Relaxed structures from a DFT study of S on Ge's site at the 30° Shockley partial in Ge (Fd-3m)

They can include metastable forms and reference structures, such as a clean host or a free molecule. Learned potentials proposed many of the starting structures, and made any amorphous part.

The defect in the dipole's cell (Ge575S), relaxed in r2SCAN:
576
Lattice="21.4749 -19.7064 0.976 20.3655 19.7064 -0.8394 0 0 16.0607" pbc="T T T"
Ge 12.505 6.943 -0.279
Ge 12.513 9.428 -0.325
Ge 28.771 10.247 -0.288
Ge 17.223 6.148 -0.154
Ge 26.491 6.961 -0.184
Ge 26.47 9.411 -0.198
Ge 14.853 10.24 -0.211
Ge 14.88 12.711 -0.191
Ge 17.278 3.689 -0.083
Ge 24.244 3.686 -0.064
Ge 24.186 6.139 -0.128
Ge 19.545 6.961 -0.126
Ge 19.525 9.419 -0.145
Ge 21.845 10.235 -0.143
Ge 21.853 12.694 -0.116
Ge 17.221 13.519 -0.124
Ge 24.169 13.514 -0.146
Ge 24.206 15.971 -0.08
Ge 21.942 2.862 -0.037
Ge 17.282 15.981 -0.05
Ge 19.623 16.809 -0.027
Ge 19.745 -0.415 0.101
Ge 26.855 -0.372 0.126
Ge 15.197 0.405 0.082
Ge 22.043 0.407 0.087
Ge 17.588 -3.691 0.226
Ge 19.89 -2.869 0.204
Ge 12.934 -0.43 0.158
Ge 29.221 0.451 0.172
Ge 24.591 -3.67 0.255
Ge 12.97 -2.902 0.287
Ge 26.917 -2.828 0.307
Ge 29.336 -6.925 0.445
Ge 10.748 -6.305 0.454
Ge 10.741 -3.898 0.456
Ge 31.663 -3.548 0.501
Ge 8.411 -7.028 0.579
Ge 31.668 -6.058 0.554
Ge 6.143 -2.897 0.698
Ge 34.041 -2.801 0.85
Ge 6.203 -0.411 0.873
Ge 3.947 0.429 0.97
S 32.39 0.718 0.973
Ge 41.294 -0.424 1.108
Ge 34.437 -0.333 1.192
Ge 39.009 0.421 1.159
Ge 4.234 2.888 1.198
Ge 6.603 3.689 1.281
Ge 34.634 3.758 1.436
Ge 6.649 6.158 1.371
Ge 34.587 6.203 1.507
Ge 32.329 2.995 1.561
Ge 8.997 6.945 1.587
Ge 29.951 7.002 1.657
Ge 29.943 9.442 1.691
Ge 11.346 10.278 1.652
Ge 9.598 -0.655 1.792
Ge 11.434 2.811 1.758
Ge 13.754 3.672 1.84
Ge 13.711 6.139 1.756
Ge 27.66 6.149 1.812
Ge 16.039 6.963 1.836
Ge 16.027 9.428 1.812
Ge 25.313 10.227 1.819
Ge 25.313 12.677 1.842
Ge 18.457 2.864 1.95
Ge 25.415 2.869 1.947
Ge 27.711 3.696 1.872
Ge 20.711 6.138 1.892
Ge 23.024 6.956 1.88
Ge 23.001 9.41 1.861
Ge 18.357 10.239 1.858
Ge 18.374 12.701 1.886
Ge 20.701 13.519 1.901
Ge 20.769 3.682 1.957
Ge 20.753 15.977 1.973
Ge 23.077 16.807 1.953
Ge 16.286 -0.42 2.143
Ge 23.244 -0.416 2.086
Ge 11.747 0.383 2.136
Ge 18.585 0.409 2.106
Ge 25.541 0.413 2.055
Ge 18.771 -16.811 2.172
Ge 21.094 -15.98 2.161
Ge 21.144 -13.519 2.24
Ge 21.07 -3.689 2.221
Ge 16.421 -2.876 2.231
Ge 23.383 -2.87 2.234
Ge 16.532 -12.692 2.284
Ge 23.472 -12.696 2.262
Ge 16.525 -10.24 2.32
Ge 23.493 -10.23 2.299
Ge 18.837 -9.42 2.288
Ge 18.813 -6.965 2.28
Ge 25.826 -6.932 2.339
Ge 14.173 -6.168 2.343
Ge 21.126 -6.145 2.276
Ge 14.129 -3.713 2.293
Ge 11.895 -9.465 2.444
Ge 25.826 -9.406 2.352
Ge 28.164 -6.085 2.427
Ge 28.15 -3.592 2.355
Ge 9.582 -3.013 2.43
Ge 30.456 -0.234 2.436
Ge 30.493 -10.273 2.522
Ge 11.882 -7.026 2.473
Ge 30.519 -2.739 2.501
Ge 32.837 -6.939 2.593
Ge 7.256 -6.222 2.607
Ge 7.278 -3.782 2.651
Ge 35.185 -6.149 2.774
Ge 7.577 0.375 2.798
Ge 35.228 -3.677 2.854
Ge 37.597 -2.89 2.937
Ge 2.832 -0.427 2.972
Ge 0.549 0.418 3.03
Ge 37.821 -0.424 3.135
Ge 35.55 0.444 3.268
Ge 7.802 2.824 3.271
Ge 35.697 2.908 3.439
Ge 33.423 6.981 3.54
Ge 31.111 3.726 3.643
Ge 10.176 6.083 3.631
Ge 31.11 6.176 3.62
Ge 10.173 3.585 3.69
Ge 12.51 6.942 3.734
Ge 12.513 9.429 3.69
Ge 28.788 10.229 3.726
Ge 26.502 6.967 3.827
Ge 26.476 9.416 3.814
Ge 14.848 10.252 3.804
Ge 14.866 12.728 3.827
Ge 14.949 2.855 3.893
Ge 28.832 2.866 3.896
Ge 17.271 3.681 3.934
Ge 17.216 6.142 3.862
Ge 24.196 6.14 3.886
Ge 19.539 6.957 3.89
Ge 19.524 9.417 3.868
Ge 21.844 10.235 3.871
Ge 21.859 12.694 3.896
Ge 17.209 13.525 3.894
Ge 24.179 13.514 3.867
Ge 24.227 15.973 3.929
Ge 21.947 2.862 3.976
Ge 24.249 3.685 3.95
Ge 17.261 15.987 3.972
Ge 19.6 16.81 3.992
Ge 19.79 -0.415 4.105
Ge 26.59 -0.423 4.122
Ge 15.074 0.402 4.13
Ge 22.087 0.407 4.091
Ge 22.221 -16.816 4.162
Ge 17.641 -15.978 4.208
Ge 24.561 -15.985 4.19
Ge 17.593 -3.699 4.239
Ge 19.896 -2.871 4.217
Ge 12.767 -0.457 4.235
Ge 28.845 0.415 4.182
Ge 17.668 -13.523 4.279
Ge 24.62 -13.523 4.273
Ge 19.984 -12.701 4.257
Ge 26.959 -12.712 4.344
Ge 19.992 -10.244 4.293
Ge 15.361 -9.437 4.339
Ge 22.313 -9.426 4.302
Ge 15.342 -6.983 4.337
Ge 22.292 -6.969 4.292
Ge 17.648 -6.155 4.289
Ge 24.614 -6.154 4.328
Ge 24.562 -3.698 4.264
Ge 12.972 -2.905 4.309
Ge 26.875 -2.862 4.318
Ge 13.062 -10.287 4.414
Ge 26.986 -10.241 4.374
Ge 29.324 -9.428 4.499
Ge 29.334 -6.943 4.461
Ge 10.7 -6.178 4.478
Ge 10.685 -3.714 4.488
Ge 31.702 -3.623 4.549
Ge 8.408 -7.028 4.596
Ge 31.674 -6.107 4.578
Ge 6.187 -2.928 4.703
Ge 6.401 -0.46 4.82
Ge 32.047 0.499 4.779
Ge 34.076 -2.861 4.875
Ge 4.099 0.408 4.934
Ge 41.201 -0.423 5.147
Ge 34.278 -0.405 5.182
Ge 38.903 0.415 5.208
Ge 4.256 2.877 5.201
Ge 6.617 3.68 5.275
Ge 6.657 6.151 5.375
Ge 34.532 3.738 5.46
Ge 34.566 6.181 5.531
Ge 32.257 2.843 5.572
Ge 9.001 6.941 5.597
Ge 29.972 6.95 5.687
Ge 29.954 9.404 5.706
Ge 11.346 10.266 5.674
Ge 11.405 2.793 5.788
Ge 13.7 6.127 5.776
Ge 27.657 6.157 5.833
Ge 16.024 9.423 5.822
Ge 25.312 10.223 5.834
Ge 13.738 3.655 5.861
Ge 27.696 3.711 5.898
Ge 20.713 6.138 5.904
Ge 16.032 6.956 5.85
Ge 23.026 6.955 5.891
Ge 23 9.409 5.874
Ge 18.356 10.235 5.871
Ge 18.377 12.697 5.894
Ge 25.309 12.671 5.862
Ge 20.704 13.518 5.91
Ge 18.461 2.864 5.962
Ge 25.406 2.866 5.971
Ge 20.772 3.682 5.97
Ge 20.759 15.977 5.976
Ge 23.085 16.808 5.956
Ge 16.322 -0.422 6.109
Ge 23.206 -0.42 6.142
Ge 30.205 -0.387 6.122
Ge 18.611 0.409 6.089
Ge 25.49 0.411 6.134
Ge 18.748 -16.82 6.202
Ge 21.075 -15.987 6.183
Ge 21.064 -3.694 6.239
Ge 16.425 -2.879 6.237
Ge 21.128 -13.528 6.258
Ge 16.511 -12.704 6.301
Ge 23.455 -12.705 6.28
Ge 16.516 -10.25 6.338
Ge 23.476 -10.245 6.314
Ge 18.829 -9.427 6.305
Ge 18.807 -6.971 6.3
Ge 14.177 -6.175 6.35
Ge 21.12 -6.151 6.293
Ge 14.134 -3.719 6.312
Ge 23.375 -2.875 6.251
Ge 11.579 0.357 6.26
Ge 11.896 -9.48 6.427
Ge 25.806 -9.432 6.369
Ge 11.886 -7.04 6.433
Ge 25.796 -6.969 6.352
Ge 28.125 -6.147 6.437
Ge 28.087 -3.682 6.363
Ge 30.492 -10.278 6.537
Ge 30.409 -2.826 6.457
Ge 32.838 -6.957 6.62
Ge 7.249 -6.228 6.626
Ge 9.551 -3.002 6.578
Ge 7.257 -3.791 6.698
Ge 35.18 -6.154 6.812
Ge 35.225 -3.684 6.901
Ge 2.888 -0.423 6.92
Ge 7.399 0.413 6.918
Ge 37.581 -2.884 6.967
Ge 0.597 0.417 6.985
Ge 37.688 -0.411 7.197
Ge 9.534 -0.649 7.254
Ge 35.363 0.447 7.288
Ge 7.767 2.847 7.303
Ge 35.638 2.906 7.447
Ge 33.422 7 7.563
Ge 10.155 3.593 7.712
Ge 31.155 3.66 7.661
Ge 10.167 6.087 7.651
Ge 31.137 6.128 7.673
Ge 12.515 9.422 7.709
Ge 28.781 10.226 7.724
Ge 12.506 6.939 7.754
Ge 26.494 6.964 7.846
Ge 26.472 9.411 7.831
Ge 14.853 10.238 7.82
Ge 14.88 12.708 7.84
Ge 14.965 2.855 7.906
Ge 28.857 2.891 7.902
Ge 17.279 3.689 7.948
Ge 17.223 6.148 7.875
Ge 24.187 6.14 7.902
Ge 19.545 6.96 7.904
Ge 19.525 9.418 7.883
Ge 21.845 10.235 7.886
Ge 21.853 12.693 7.911
Ge 17.219 13.519 7.903
Ge 24.169 13.512 7.882
Ge 24.207 15.97 7.946
Ge 21.939 2.861 7.994
Ge 24.241 3.686 7.969
Ge 17.282 15.981 7.975
Ge 19.62 16.809 8
Ge 19.739 -0.418 8.137
Ge 26.719 -0.418 8.122
Ge 15.202 0.405 8.114
Ge 22.034 0.405 8.127
Ge 29.004 0.445 8.081
Ge 22.233 -16.818 8.167
Ge 17.6 -15.988 8.226
Ge 24.572 -15.99 8.192
Ge 19.888 -2.873 8.235
Ge 12.937 -0.431 8.189
Ge 17.653 -13.529 8.296
Ge 24.624 -13.529 8.28
Ge 19.973 -12.707 8.274
Ge 19.989 -10.248 8.309
Ge 22.309 -9.428 8.318
Ge 22.293 -6.969 8.308
Ge 17.638 -6.152 8.306
Ge 24.615 -6.153 8.343
Ge 17.585 -3.695 8.256
Ge 24.559 -3.693 8.282
Ge 12.971 -2.904 8.317
Ge 26.879 -2.87 8.331
Ge 26.965 -12.723 8.354
Ge 13.047 -10.257 8.435
Ge 26.985 -10.252 8.387
Ge 15.357 -9.435 8.357
Ge 15.332 -6.983 8.356
Ge 29.322 -9.435 8.516
Ge 29.323 -6.952 8.476
Ge 10.749 -6.309 8.48
Ge 10.742 -3.901 8.484
Ge 31.656 -3.605 8.534
Ge 8.416 -7.043 8.598
Ge 31.659 -6.097 8.584
Ge 6.143 -2.896 8.724
Ge 34.031 -2.834 8.904
Ge 6.206 -0.41 8.894
Ge 3.952 0.43 8.987
Ge 41.276 -0.423 9.116
Ge 38.984 0.418 9.16
Ge 4.236 2.887 9.225
Ge 34.237 -0.382 9.347
Ge 6.605 3.688 9.31
Ge 6.649 6.156 9.402
Ge 34.552 3.763 9.501
Ge 34.579 6.202 9.55
Ge 8.997 6.942 9.618
Ge 32.25 2.981 9.73
Ge 29.957 6.998 9.678
Ge 29.945 9.439 9.71
Ge 11.346 10.272 9.686
Ge 9.598 -0.656 9.82
Ge 11.434 2.811 9.789
Ge 13.711 6.139 9.789
Ge 27.662 6.156 9.844
Ge 16.028 9.427 9.843
Ge 25.314 10.227 9.848
Ge 13.754 3.672 9.872
Ge 27.705 3.705 9.915
Ge 20.713 6.139 9.922
Ge 16.04 6.962 9.867
Ge 23.026 6.956 9.91
Ge 23.002 9.41 9.89
Ge 18.359 10.237 9.887
Ge 18.378 12.698 9.912
Ge 25.314 12.677 9.87
Ge 20.704 13.518 9.928
Ge 18.459 2.864 9.982
Ge 25.413 2.867 9.979
Ge 20.771 3.682 9.99
Ge 20.758 15.976 9.997
Ge 23.08 16.806 9.978
Ge 23.239 -0.417 10.13
Ge 30.074 -0.393 10.141
Ge 18.59 0.409 10.145
Ge 25.531 0.412 10.106
Ge 18.759 -16.818 10.2
Ge 21.083 -15.986 10.187
Ge 16.289 -0.419 10.178
Ge 11.746 0.382 10.167
Ge 21.135 -13.528 10.268
Ge 16.521 -12.69 10.322
Ge 23.462 -12.708 10.291
Ge 23.479 -10.246 10.328
Ge 18.834 -9.42 10.319
Ge 18.811 -6.966 10.312
Ge 21.124 -6.147 10.307
Ge 14.13 -3.713 10.323
Ge 21.066 -3.69 10.254
Ge 16.424 -2.876 10.262
Ge 23.377 -2.872 10.268
Ge 16.523 -10.239 10.354
Ge 25.808 -9.432 10.382
Ge 25.796 -6.968 10.368
Ge 14.173 -6.168 10.373
Ge 28.08 -3.681 10.382
Ge 32.235 0.635 10.413
Ge 11.895 -9.464 10.474
Ge 11.882 -7.025 10.502
Ge 28.124 -6.146 10.455
Ge 9.583 -3.014 10.458
Ge 30.401 -2.823 10.47
Ge 30.492 -10.277 10.554
Ge 32.841 -6.948 10.624
Ge 7.258 -6.226 10.626
Ge 7.279 -3.785 10.674
Ge 35.191 -6.162 10.813
Ge 7.575 0.374 10.826
Ge 35.239 -3.696 10.888
Ge 37.609 -2.896 10.966
Ge 2.843 -0.427 10.985
Ge 0.564 0.419 11.031
Ge 37.892 -0.436 11.17
Ge 35.635 0.405 11.253
Ge 7.802 2.823 11.301
Ge 35.701 2.888 11.448
Ge 33.428 7.013 11.577
Ge 10.172 3.586 11.721
Ge 31.099 3.884 11.7
Ge 10.175 6.084 11.663
Ge 31.092 6.29 11.7
Ge 12.514 9.431 11.725
Ge 28.786 10.239 11.746
Ge 12.51 6.944 11.768
Ge 26.477 9.419 11.846
Ge 14.852 10.246 11.839
Ge 14.949 2.855 11.924
Ge 28.87 2.893 11.918
Ge 17.217 6.142 11.892
Ge 24.198 6.14 11.917
Ge 19.54 6.958 11.92
Ge 26.503 6.968 11.86
Ge 19.525 9.418 11.899
Ge 21.846 10.236 11.901
Ge 14.875 12.72 11.861
Ge 21.86 12.695 11.925
Ge 17.219 13.516 11.922
Ge 24.18 13.515 11.896
Ge 21.953 2.864 12.01
Ge 17.271 3.681 11.966
Ge 24.256 3.685 11.985
Ge 17.278 15.975 11.994
Ge 24.227 15.974 11.959
Ge 19.615 16.807 12.019
Ge 19.802 -0.411 12.146
Ge 22.103 0.41 12.14
Ge 28.913 0.427 12.127
Ge 22.227 -16.815 12.182
Ge 17.637 -15.977 12.234
Ge 24.565 -15.984 12.216
Ge 26.647 -0.405 12.162
Ge 15.072 0.402 12.161
Ge 17.673 -13.52 12.307
Ge 24.622 -13.523 12.301
Ge 19.988 -12.699 12.286
Ge 19.995 -10.24 12.323
Ge 22.315 -9.422 12.333
Ge 22.295 -6.964 12.324
Ge 17.653 -6.147 12.321
Ge 17.597 -3.693 12.271
Ge 24.564 -3.69 12.299
Ge 12.971 -2.904 12.339
Ge 19.901 -2.867 12.252
Ge 26.878 -2.856 12.349
Ge 12.765 -0.456 12.265
Ge 26.961 -12.71 12.374
Ge 13.069 -10.263 12.45
Ge 26.987 -10.24 12.404
Ge 15.368 -9.42 12.372
Ge 15.347 -6.971 12.369
Ge 24.616 -6.149 12.359
Ge 29.326 -9.425 12.532
Ge 29.335 -6.94 12.49
Ge 10.7 -6.175 12.507
Ge 10.684 -3.712 12.517
Ge 31.685 -3.589 12.541
Ge 8.406 -7.021 12.619
Ge 31.673 -6.083 12.591
Ge 6.188 -2.931 12.73
Ge 6.398 -0.461 12.848
Ge 34.083 -2.849 12.893
Ge 4.095 0.408 12.962
Ge 32.311 0.636 12.987
Ge 34.465 -0.414 13.239
Ge 41.269 -0.428 13.163
Ge 39.003 0.42 13.208
Ge 4.256 2.879 13.23
Ge 6.617 3.682 13.306
Ge 6.658 6.154 13.407
Ge 34.591 3.785 13.475
Ge 32.297 3.002 13.605
Ge 34.597 6.22 13.556
Ge 9.003 6.947 13.629
Ge 29.943 7.036 13.735
Ge 11.346 10.287 13.704
Ge 11.404 2.793 13.819
Ge 13.7 6.127 13.807
Ge 29.939 9.466 13.75
Ge 13.737 3.655 13.892
Ge 27.715 3.703 13.927
Ge 20.714 6.14 13.935
Ge 27.661 6.157 13.866
Ge 16.033 6.954 13.882
Ge 23.026 6.956 13.921
Ge 16.027 9.42 13.856
Ge 23.001 9.41 13.905
Ge 18.358 10.234 13.903
Ge 25.312 10.224 13.865
Ge 18.38 12.696 13.928
Ge 25.308 12.673 13.893
Ge 20.707 13.517 13.942
Ge 18.462 2.866 13.993
Ge 25.423 2.87 14.004
Ge 20.773 3.684 14.001
Ge 20.763 15.977 14.009
Ge 23.089 16.809 13.988
Ge 16.322 -0.42 14.139
Ge 30.277 -0.316 14.078
Ge 18.61 0.411 14.121
Ge 18.777 -16.813 14.214
Ge 21.095 -15.978 14.207
Ge 23.26 -0.409 14.184
Ge 25.565 0.419 14.187
Ge 21.142 -13.519 14.285
Ge 16.537 -12.677 14.329
Ge 23.466 -12.695 14.309
Ge 23.486 -10.233 14.344
Ge 18.843 -9.412 14.336
Ge 18.817 -6.958 14.332
Ge 21.131 -6.14 14.326
Ge 14.135 -3.713 14.344
Ge 21.076 -3.683 14.274
Ge 16.426 -2.876 14.268
Ge 23.39 -2.864 14.29
Ge 11.574 0.356 14.29
Ge 16.531 -10.228 14.368
Ge 25.817 -9.416 14.399
Ge 25.812 -6.949 14.383
Ge 14.179 -6.167 14.381
Ge 28.112 -3.643 14.393
Ge 11.897 -9.462 14.461
Ge 11.887 -7.026 14.466
Ge 28.143 -6.117 14.465
Ge 30.44 -2.766 14.463
Ge 30.495 -10.269 14.569
Ge 32.838 -6.927 14.645
Ge 9.55 -3.001 14.609
Ge 7.249 -6.228 14.657
Ge 7.255 -3.79 14.729
Ge 35.188 -6.146 14.84
Ge 35.237 -3.671 14.918
Ge 37.609 -2.891 14.986
Ge 2.897 -0.422 14.959
Ge 0.61 0.419 15.028
Ge 7.391 0.412 14.952
Ge 37.861 -0.429 15.198
Ge 9.528 -0.649 15.286
Ge 35.602 0.445 15.254
Ge 7.764 2.846 15.334
Ge 35.708 2.91 15.437
Ge 33.435 7.022 15.585
Ge 10.153 3.592 15.742
Ge 31.141 3.768 15.654
Ge 10.166 6.088 15.681
Ge 31.13 6.212 15.694
Ge 14.964 2.855 15.935
Ge 28.888 2.876 15.928
Ge 22.239 -16.814 16.197
Ge 17.65 -15.971 16.243
Ge 24.577 -15.985 16.224
Ge 17.676 -13.515 16.32
Ge 24.63 -13.522 16.311
Ge 19.992 -12.694 16.303
Ge 20.002 -10.235 16.339
Ge 22.323 -9.413 16.349
Ge 22.31 -6.953 16.34
Ge 17.642 -6.146 16.337
Ge 26.97 -12.714 16.385
Ge 26.993 -10.239 16.418
Ge 15.365 -9.423 16.386
Ge 15.336 -6.974 16.386
Ge 24.635 -6.131 16.375
Ge 13.055 -10.24 16.465
Ge 29.329 -9.416 16.547
